Within DFT-PBEsol, Pt4AlTlP3I3 (space group P3m1) (-4.5% uniaxial strain along [0001], other dimensions held) is found to have a ⟨dNN⟩ of 2.501 Å, a shortest bond length from Tl to its first coordination sphere of 2.840 Å and a longest Tl–X distance (X = first-shell neighbor) of 2.914 Å. Within DFT-r2SCAN, TaTi3Si4 (space group #47) (biaxially strained by +1.6% in the (001) plane, cell otherwise fixed) is found to have a ⟨dNN⟩ of 2.613 Å, a shortest bond length from Ti to its first coordination sphere of 2.598 Å and a longest Ti–X distance (X = first-shell neighbor) of 2.940 Å. alpha-gallium oxide (space group #167) (+2% strain along the [0001] axis, no transverse cell relaxation) was studied in DFT-r2SCAN, where its ⟨dNN⟩ equals 1.943 Å, its shortest bond length from O to its first coordination sphere equals 1.943 Å and its longest O–X distance (X = first-shell neighbor) equals 2.089 Å. Pb2FeNbO6 (space group #123) (biaxially strained by +1% in the (100) plane, cell otherwise fixed) was studied in DFT-PBE, where its ⟨dNN⟩ equals 2.139 Å, its shortest bond length from Pb to its first coordination sphere equals 2.692 Å and its longest Pb–X distance (X = first-shell neighbor) equals 3.082 Å. Within DFT-PBE, Ba2CaTi3O9 (space group #123) (biaxially strained by +1.5% in the (001) plane, cell otherwise fixed) is found to have a ⟨dNN⟩ of 2.157 Å, a shortest bond length from Ba to its first coordination sphere of 2.858 Å and a longest Ba–X distance (X = first-shell neighbor) of 2.897 Å. PtNiSi2 (space group #4) (biaxially strained by +3% in the (001) plane, cell otherwise fixed) was studied in DFT-PBEsol, where its ⟨dNN⟩ equals 2.371 Å, its shortest bond length from Pt to its first coordination sphere equals 2.422 Å and its longest Pt–X distance (X = first-shell neighbor) equals 2.935 Å. SnWO5 (space group #9) was studied in DFT-r2SCAN (remark: doubtful), where its ⟨dNN⟩ equals 1.873 Å. hexagonal tungsten carbide (biaxially strained by -3% in the (0001) plane, cell otherwise fixed) was studied in DFT-PBE, where its ⟨dNN⟩ equals 2.171 Å, its shortest bond length from W to its first coordination sphere equals 2.171 Å and its longest W–X distance (X = first-shell neighbor) equals 2.171 Å. A sheet of Mo2TaS5Se was studied in DFT-PBE, where its ⟨dNN⟩ equals 2.437 Å, its vertical distance between the top and bottom atoms equals 3.296 Å, its unit cell dimension a equals 3.276 Å, its b equals 17.00 Å and its average of the 6 shortest interatomic distances from the Ta site equals 2.461 Å. Within PBE+D3(BJ), Ga2TeSe (space group #160) (biaxially strained by -1.5% in the (0001) plane, cell otherwise fixed) is found to have a ⟨dNN⟩ of 2.504 Å, a shortest bond length from Se to its first coordination sphere of 2.514 Å and a longest Se–X distance (X = first-shell neighbor) of 2.514 Å. Ga3TeSe2 (space group Cm) (-3.6% biaxial strain in the (001) plane, other dimensions held) was studied in PBE+D3(BJ), where its ⟨dNN⟩ equals 2.462 Å, its shortest bond length from Ga to its first coordination sphere equals 2.405 Å and its longest Ga–X distance (X = first-shell neighbor) equals 2.648 Å. ScRuGe (space group #189) (biaxially strained by -3.6% in the (0001) plane, cell otherwise fixed) was studied in DFT-r2SCAN, where its ⟨dNN⟩ equals 2.537 Å, its shortest bond length from Sc to its first coordination sphere equals 2.678 Å and its longest Sc–X distance (X = first-shell neighbor) equals 2.937 Å. TiPbS2Se2 (space group #156) (at the lattice parameters of TiSnS2Se2) was studied in rev-vdW-DF2, where its ⟨dNN⟩ equals 2.602 Å and its average of the 6 shortest interatomic distances from the Pb site equals 2.724 Å. TaSnS4 (space group #10) (at the lattice parameters of TaPtS4) was studied in PBE+D3(BJ), where its ⟨dNN⟩ equals 2.452 Å and its average of the 6 shortest interatomic distances from the Sn site equals 2.546 Å. Ni2GeSi (space group Pmn21) (+2% biaxial strain in the (010) plane, other dimensions held) was studied in DFT-PBEsol, where its ⟨dNN⟩ equals 2.315 Å, its shortest bond length from Ni to its first coordination sphere equals 2.276 Å and its longest Ni–X distance (X = first-shell neighbor) equals 2.834 Å. Within DFT-PBEsol, FePt2Ni (space group #47) (+2.4% strain along the [001] axis, no transverse cell relaxation) is found to have a ⟨dNN⟩ of 2.643 Å, a shortest bond length from Fe to its first coordination sphere of 2.652 Å and a longest Fe–X distance (X = first-shell neighbor) of 2.757 Å. Within DFT-PBEsol, potassium triiodide (space group #139) (at the lattice parameters of RbI3) is found to have a ⟨dNN⟩ of 3.350 Å and an average of the 4 shortest interatomic distances from the K site of 3.350 Å. WMo3Te8 (space group #44) (shear strain of +4.5% between the [001] and [010] directions) was studied in rev-vdW-DF2, where its ⟨dNN⟩ equals 2.728 Å, its shortest bond length from Te to its first coordination sphere equals 2.726 Å and its longest Te–X distance (X = first-shell neighbor) equals 2.738 Å. Within DFT-PBE, Cd2BiAsSe6 (space group #157) (at the lattice parameters of Cd2BiAsTe6) is found to have a ⟨dNN⟩ of 2.655 Å and an average distance from the Se site to its first coordination shell of 2.952 Å. Mo2Ta2S7Se (space group #156) (at the lattice parameters of Mo2V2S7Se) was studied in PBE+D3(BJ), where its ⟨dNN⟩ equals 2.425 Å and its average of the 6 shortest interatomic distances from the Ta site equals 2.463 Å. Within DFT-PBEsol, TaAl5 (space group #167) (+2.25% strain along the [0001] axis, no transverse cell relaxation) is found to have a ⟨dNN⟩ of 2.769 Å, a shortest bond length from Ta to its first coordination sphere of 2.790 Å and a longest Ta–X distance (X = first-shell neighbor) of 2.893 Å. Within PBE+D3(BJ), TiReS2Te2 (space group #187) (at the lattice parameters of TaReS2Te2) is found to have a ⟨dNN⟩ of 2.576 Å and an average of the 6 shortest interatomic distances from the Ti site of 2.742 Å. Within DFT-r2SCAN, TiWN (space group #8) (biaxially strained by -2.25% in the (001) plane, cell otherwise fixed) is found to have a ⟨dNN⟩ of 2.044 Å, a shortest bond length from Ti to its first coordination sphere of 2.015 Å and a longest Ti–X distance (X = first-shell neighbor) of 2.062 Å. MgLu (space group #221) (at the lattice parameters of MgLa) was studied in DFT-PBEsol, where its ⟨dNN⟩ equals 3.385 Å and its average of the 8 shortest interatomic distances from the Lu site equals 3.385 Å.